| Compound | Space group | Case | Theory | Result | lab value |
|---|---|---|---|---|---|
| Ba2InSbP | P21/m | - | PBEsol | N(E) within ~0.2 eV of EF 0.464 states/eV per atom | - |
| GaIn4N5 | I-4, No. 82 | - | r²SCAN | volume 14.7 A^3/atom | - |
| Pb5GeO8 | P-1, No. 2 | - | r2SCAN+rVV10 | volume 15.9 A^3/atom | - |
| Hf5C4N | R-3m, No. 166 | - | r²SCAN | calculated density 12.84 g/cc; avg. NN distance rNN 2.283 angstrom; lattice parameter a 3.270 angstrom; c lattice constant 39.97 angstrom; mean bond length between the N site and its 6 nearest neighbours 2.333 angstrom | - |
| Ir3Fe | Pm-3m, No. 221 | -1.6% axial strain in the [001] direction | BEEF-vdW | magnetic moment per atom 0.00 μ_B/atom | - |
| La8AsP3Sb4 | I4/mmm, No. 139 | - | HSE06 | elastic tensor component C44 28.39 GPa; νH 0.241; polycrystalline longitudinal sound velocity 4.483 km s⁻¹; transverse wave speed cT in a polycrystalline solid 2.619 km s⁻¹; Debye temperature (elastic) 273.6 K | - |
| Ti2ZrSr3O9 | Cmmm, No. 65 | at 6 GPa | evGW@r2SCAN | calculated energy gap 4.77 eV | - |
| Ca3LuNP2 | Immm | - | PBEsol | volume 21.1 A^3/atom | - |
| BiOsSr2O6 | R-3, No. 148 | in the Ba2OsBiO6 lattice | r²SCAN | elastic tensor component C44 39.60 GPa; max. atomic spin moment ms 2.172 Bohr magnetons; νH 0.329; polycrystalline longitudinal sound velocity 4.677 km s⁻¹; transverse wave speed cT in a polycrystalline solid 2.362 km s⁻¹; Debye temperature (elastic) 316.6 K | - |
| DyCu2Si2 | I4/mmm | -1% uniaxial strain along [001] | PBEsol | lattice parameter a 3.938 angstrom; c lattice constant 9.834 angstrom; calculated density 7.530 g/cc; avg. NN distance rNN 2.477 angstrom; minimum distance from Cu to its nearest neighbors 2.357 angstrom; largest Cu–ligand distance in the first coordination shell 2.357 angstrom | unstrained DyCu2Si2 (ThCr2Si2 type, I4/mmm): a = 3.965, c = 9.962 Å (powder, 300 K, X-ray diffraction) |
| Ti2Ni3 | Cmcm | - | SG4 | volume 12.4 A^3/atom | - |
| CuRh5Ni4 | P4/mmm, No. 123 | in the Ni4Pt5Cu lattice | PBEsol | N(E) within ~0.2 eV of EF 1.714 states/eV per atom | - |